Computed values

MnCl2F (C2/c)
functional: r2SCAN+U+rVV10
spin polarisation of the current along its most favourable direction: 0.0 %
maximum altermagnetic spin splitting: 0.00 eV
average AM spin splitting: 0.000 eV
energy of the lowest non-altermagnetic order relative to the lowest altermagnetic order: -82.2 meV per magnetic atom